Simulation summary

ordered Cd0.5Hg0.5Se in P3m1, no. 156 (m/n superlattice, m = 2, n = 2) was studied in GGA-PBEsol, where its cell volume per atom equals 28.5 Å³ per atom.

Zn2CdSeTe2 in P2, no. 3 (ε_[010] = +2.4%, uniaxial) was studied in HSE, where its cell volume per atom equals 26.2 Å³ per atom.

Within PET-OMat-S (machine-learned potential), CrNa3H6 in R-3, no. 148 is found to have a cell volume per atom of 11.5 Å³ per atom.

Within r²SCAN, AlZnY2 in Imm2, no. 44 is found to have a cell volume per atom of 23.1 Å³ per atom.

Within GGA-PBEsol, AlScSi in I4/mmm, no. 139 is found to have a cell volume per atom of 16.9 Å³ per atom.

Within r²SCAN, ZnNiRhLa in R3m, no. 160 is found to have a cell volume per atom of 19.2 Å³ per atom.

ZnMgGeS4 in I-4, no. 82 (ε_[110] = -1.2%, uniaxial) was studied in r2SCAN+SOC, where its cell volume per atom equals 21.7 Å³ per atom.

Zn2Y2Cu2As3P in Cm (-1% biaxial strain in the (001) plane) was studied in r2SCANh+SOC, where its cell volume per atom equals 18.8 Å³ per atom.

Within PBEsol+D3, Cl3F in Cmc21, no. 36 is found to have a cell volume per atom of 21.2 Å³ per atom.

Sb2AlAs3 in P-3m1, no. 164 was studied in DFT-LDA, where its cell volume per atom equals 21.9 Å³ per atom.

Within GGA-PBEsol, CoRuZrSc in P4mm, no. 99 is found to have a cell volume per atom of 15.8 Å³ per atom.

Within GGA-PBEsol, V3NbCo4 in I4/mmm, no. 139 is found to have a cell volume per atom of 11.9 Å³ per atom.

Within HSE, Ga2AsSb in P3m1 is found to have a cell volume per atom of 25.8 Å³ per atom.

Within r2SCAN+SOC, AuNb2C in P63/mmc, no. 194 is found to have a cell volume per atom of 14.9 Å³ per atom.

Within MACE-MPA-0 (machine-learned potential), TiMo2NbC2 in Pm is found to have a cell volume per atom of 12.9 Å³ per atom.

Within HSEsol, Ga2Cu2SSe3 in C2, no. 5 is found to have a cell volume per atom of 20.6 Å³ per atom.

Within GGA-PBEsol, BeMg3Se4 in P-43m, no. 215 is found to have a cell volume per atom of 23.6 Å³ per atom.

NbZrSi in Ima2, no. 46 was studied in GAM, where its cell volume per atom equals 17.1 Å³ per atom.

BiNi6V in P4/mmm, no. 123 (under biaxial strain of -3% in the (001) plane) was studied in SevenNet-0 (machine-learned potential), where its cell volume per atom equals 12.1 Å³ per atom.

Within MACE-MPA-0 (machine-learned potential), ordered In1.5Al0.5Se3 in R3, no. 146 is found to have a cell volume per atom of 24.9 Å³ per atom.

Within GGA-PBEsol, V2Hf2C3N in Pmmm, no. 47 is found to have a cell volume per atom of 10.6 Å³ per atom.

Within r2SCAN+D3(BJ), GaCa2SbO6 in I4/m, no. 87 is found to have a cell volume per atom of 11.4 Å³ per atom.

Within optB86b-vdW, Rh7Ir in Fm-3m, no. 225 is found to have a cell volume per atom of 13.8 Å³ per atom.

ordered AlP0.25As0.75 in R3m, no. 160 (P = 2 GPa) was studied in GGA-PBEsol, where its cell volume per atom equals 21.7 Å³ per atom.